{"formula": "the aqueous oxidation of the Ge-S bond of GeH2(OH)-SGeH3 (a cluster model of GeS2) by H2O2", "case": "3 further explicit waters, etchant at 1 mol/L, multistep oxidation", "xc": "ωB97M-V/C-PCM//B3LYP-D4", "remark": "this method missed its lab check; leaves out a competing branch in which the oxidant splits; B3LYP-D4 and ωB97M-V disagree, so the saddle may be misplaced; probably too high, as this functional overestimates saddles with a long O-O bond", "activation free energy at 25 °C (largest rise from the reactants or any earlier minimum) [kJ mol⁻¹]": 164.4, "log10(k_Eyring/s⁻¹) per bond at 25 °C with 1 mol/L etchant": -16.0}
{"formula": "OH-terminated α-cristobalite SiO2(101) with 4.9 single Si-OH groups per nm²", "case": "band of the Hf-N stretch of N bonded to two C and Hf (mixed with the torsion of CH3 bonded to C; the 3rd highest in wavenumber of 3 such; 2 modes per cell) at the reacting site after the step O-H* + Hf(NEtMe)4 → O-Hf(NEtMe)3* + HNEtMe, 1.6 nm² cell", "xc": "r2SCAN+rVV10", "remark": "the product may have lower forms; less sure, as it couples to atoms that were held", "contribution of the assigned motion to the band [%]": 29}
{"formula": "first activated complex in the rupture of the Ge-Si bond of the SiGe model cluster GeH2(SiH3)-SiH3 by the combined action of HF and H3O⁺ in aqueous medium", "case": "3 further explicit waters, etchant at 1 mol/L, its parts already together, direct path with no adduct; at this point: Ge-F forms, Ge-Si breaks and H transfer", "xc": "B3LYP-D4/C-PCM", "interatomic distance r(Ge-Si) for the bond to the departing group [Å]": 3.275, "absolute value of the imaginary frequency [1/cm]": 85, "Ge···F distance for the bond being formed [Å]": 1.902, "attack angle relative to the bond to the leaving group [°]": 74}
{"formula": "amorphous InGaZnO4 of low density (4.75 g/cm³)", "case": "In atom (bonded to 4 O at 2.01 to 2.07 Å), defect-free, quenched sample 2", "xc": "HSE06 on r2SCAN geometries", "remark": "such values missed their lab check, which had only other elements; a learned potential made the glass", "C_Q (e²qQ/h) of ¹¹⁵In [MHz]": 274}
{"formula": "aqueous-phase scission of the tungsten–oxygen bond in WO2(OH)-OWO2OH (a molecular model for WO3) by H3PO4", "case": "3 further explicit waters, etchant at 1 mol/L, a path on which the metal first binds the new group", "xc": "ωB97M-V/SMD//B3LYP-D4", "remark": "this method missed its lab check; rough, as its top isn't a saddle; the metal has fewer neighbors than in many solids, so may react far more easily than its film; the metal may hold too few waters; ωB97M-V's barriers on metals are below measured ones; forms with a further bridge, which can be much lower, were left out", "activation free energy at 25 °C (largest rise from the reactants or any earlier minimum) [kJ mol⁻¹]": 43.4, "log10(k_Eyring/s⁻¹) per bond at 25 °C with 1 mol/L etchant": 5.2}
{"formula": "a 2-atom Pt cluster on Si(100)-(2×1), with one H on each dimer atom", "case": "lowest form found, including any reaction with the surface", "xc": "rev-vdW-DF2", "remark": "the same calculation in r2SCAN+rVV10 missed its lab check; it reacts with the surface, and a lower structure may well be missing; the program warned about an electronic state", "cohesive energy per atom of the adsorbed cluster, including its bonding to the surface, vs. free atoms (positive = bound) [eV]": 5.28}
{"formula": "cubic metallic silver", "sg": "Fm-3m, #225", "case": "vanadium at a substitutional site", "xc": "RPBE", "V defect site moment along the supercell's total magnetic moment [μ_B]": 2.88}
{"formula": "a Si dangling bond (backed by three Si) with N in place of the Si near the interface of HfO2 on Si(001)", "case": "0.7 Å into the Si from interface 2, the lower (001) face of Si against HfO2", "xc": "DFT (r2SCAN)", "remark": "one site in one model; shallow levels aren't counted", "q for all EF within the Si band gap [e]": 0.00}
{"formula": "clean NiAl(110) surface", "case": "O atom (bonded to C, and to 2 Al of the surface) of intact adsorbed acetone, coverage 1.08 per nm²", "xc": "r2SCAN ΔSCF on r2SCAN+rVV10 geometries", "remark": "not checked against measurements", "core-level O 1s binding-energy shift (relative to O bonded to C in gaseous acetone, after adding the adsorbate-free surface's work function) [eV]": -1.78, "initial-state part of the O 1s shift (relative to O bonded to C in gaseous acetone, after adding the adsorbate-free surface's work function) [eV]": 1.96, "final-state (screening) part of the O 1s shift (relative to O bonded to C in gaseous acetone, after adding the adsorbate-free surface's work function) [eV]": -3.74}
{"formula": "bare Cu(111)", "case": "reaction [I]* + Ru(EtCp)2 → EtCp* + [I]Ru(EtCp) (Ru(EtCp)2 = bis(ethylcyclopentadienyl)ruthenium) at a full inhibitor layer of iodoethane (bound by EtI → C2H5* + I*; 2.7 per nm²), less one molecule per cell,, 1.48 nm² cell", "xc": "r2SCAN+rVV10", "remark": "not checked against measurements; an unconfirmed saddle", "energy of the transition state with respect to the separated reactants [eV]": 1.11, "Ea from the adsorbed state [eV]": 2.23}
{"formula": "amorphous 3:1:2 indium-gallium-zinc oxide", "case": "O atom (bonded to 2 In and 1 Ga; 3.78 Å from the defect) at interstitial H (charge -1; as H on metal; nearest metals In at 1.8 Å, Ga at 2.2 Å, Zn at 2.3 Å, In at 3.1 Å and In at 3.3 Å)", "xc": "DFT (r2SCAN)", "remark": "such values missed their lab check; a learned potential made the glass; usually not the lowest form at this charge", "nuclear quadrupole coupling constant C_Q of ¹⁷O [MHz]": 4.65, "asymmetry ηQ of the quadrupole coupling tensor": 0.35}
{"formula": "Langmuir–Hinshelwood step cyclo[C(CHCH2)CH(O)CHCHCHCH](a) + O(a) → cyclo[C(CHCH)CH(O)CHCHCHCH](a) + OH(a) over Ru(10-15)", "xc": "r2SCAN+rVV10//rev-vdW-DF2", "remark": "the same calculation in rev-vdW-DF2 missed its lab check", "activation energy Ea (reference: reactants adsorbed separately) [eV]": 1.76}
{"formula": "Ag at the Σ11 (113)[1-10] STGB in fcc Ir", "case": "1.17 solute atoms per nm²", "xc": "DFT (r2SCAN)", "remark": "this method missed its lab check", "E_seg at the most stable site (reference: most stable site in bulk Ir, negative = bound) [eV]": -0.44}
{"formula": "dimerized Ge(100)-(2×1) surface saturated with one H atom per dimer atom", "case": "reaction GeCl4 → GeCl3* + Cl*, 1.28 nm² cell", "xc": "rev-vdW-DF2//r2SCAN+rVV10", "remark": "not checked against measurements", "E(adsorbed products) − E(separated reactants) [eV]": -0.74}
{"formula": "Mo(PhEt)2 adsorbed on Mo(321)", "case": "PhEt: ethylbenzene", "xc": "RPBE//rev-vdW-DF2", "remark": "the same calculation in rev-vdW-DF2 missed its lab check on binding energies", "harmonic Gibbs free energy of adsorption at 10 Pa and 200 °C [eV]": -1.63, "harmonic Gibbs free energy of adsorption at 10 Pa and 300 °C [eV]": -1.34, "harmonic Gibbs free energy of adsorption at 10 Pa and 400 °C [eV]": -1.06}
{"formula": "B1 magnesium monoxide", "case": "Ni_Mg, charge +2, no free-carrier scattering, 1e20 defects/cm³", "xc": "r2SCAN + T-matrix and Boltzmann transport", "remark": "this method missed its lab check on dopants that give free carriers; the defect's scattering is probably a little low", "κL (300 K, defect IFC perturbation only) [W m⁻¹ K⁻¹]": 45.4}
{"formula": "rhombohedral hexaboron monoxide", "sg": "R-3m, #166", "xc": "RPBE//rev-vdW-DF2", "remark": "on a k-mesh that can miss the band edges", "calculated E_gap [eV]": 2.05}
{"formula": "Ru(0001) surface covered by disordered RuO2 with 3.8 OH/nm² (Ru native-oxide model)", "case": "reaction Ru(tmm)(CO)3 → Ru(tmm)(CO)2* + CO (Ru(tmm)(CO)3 = tricarbonyl(trimethylenemethane)ruthenium) at a full inhibitor layer of aniline (bound by aniline + OH* → C6H6N* + H2O; 3.8 per nm²), 1.57 nm² cell", "xc": "optB88-vdW//r2SCAN+rVV10", "remark": "not checked against measurements; from a constrained structure, not a true saddle; its electronic state is in doubt; one patch of a glass that a learned potential made", "energy of the transition state with respect to the separated reactants [eV]": 3.40, "Ea from the adsorbed state [eV]": 4.06, "ΔETS = ETS(with inhibitor) − ETS(without inhibitor), best site on each surface [eV]": 3.11}
{"formula": "gas-phase dissociative ionization e⁻ + CoCl2(NCMe) → CoCl2⁺ + MeCN + 2 e⁻", "case": "NCMe: acetonitrile", "xc": "r2SCAN-D4//ωB97X-D3(BJ)", "remark": "not checked against measurements", "Eth (thermochemical, 0 K) [eV]": 10.89}
{"formula": "the reaction AlHF2* → AlF2* + H* on Al/Rh-terminated RhAl(110)", "xc": "harmonic transition-state theory on optB88-vdW//rev-vdW-DF2", "remark": "the same calculation in rev-vdW-DF2 missed its lab check on barriers", "log₁₀ of the forward rate constant kf (s⁻¹) at 200 °C": 13.0, "log₁₀ of the forward rate constant kf (s⁻¹) at 300 °C": 13.0, "log₁₀ of the forward rate constant kf (s⁻¹) at 400 °C": 13.0, "log10 kb (s⁻¹ per site, unit coverages) at 300 °C": 12.8, "log10 of the reactive sticking coefficient at 300 °C": 0.0}
{"formula": "hydrogenated amorphous silicon-carbon alloy (a-SiC:H) with 42 at.% H (model composition Si40C44H60)", "case": "reaction Si-C + H2O → Si-OH + H-C of one molecule with one Si-C bond, at one 1.92 Å bond picked for a low transition state, with the attacked Si bonded to 1 H and 3 C, and the leaving C to 4 Si at angles of 82°, 110° and 130° to the bond, with the molecule beside it, before it reacts", "xc": "r2SCAN+rVV10", "remark": "the glass is a bond-switching model", "partial charge of the attacked silicon from Bader analysis [e]": 2.72, "Bader charge on the leaving C atom [e]": -2.66, "q_Bader(O of the molecule) [e]": -1.23, "transferred-H Bader charge [e]": 0.60}
{"formula": "gaseous HNSi", "case": "name: iminosilylene", "xc": "ωB97M-V//ωB97X-D3(BJ)", "energy of the relaxed cation relative to the cation at the neutral geometry [eV]": -0.27}
{"formula": "AlN (wurtzite), Zn content 16.7% and Si content 16.7% of cation sites", "case": "(0001) film at -1% biaxial strain, one quasi-random Al32Zn8Si8N48 cell", "xc": "DFT-PBEsol", "remark": "not checked against measurements", "lattice parameter a [Å]": 3.074, "lattice constant c [Å]": 5.036}
{"formula": "aqueous-phase hydrolysis of the Si-N linkage by water in the Si(CH3)(NH2)2-NHSiH3 cluster representing SiCN", "case": "3 further explicit waters, in pure water, associative path", "xc": "ωB97M-V/SMD//B3LYP-D4", "remark": "this method missed its lab check", "ΔG‡ of TS4 (Si–N bond scission) measured from the separated reactants at 25 °C [kJ mol⁻¹]": 20.7, "ΔGPC relative to isolated reactants (T = 25 °C) [kJ mol⁻¹]": -37.4}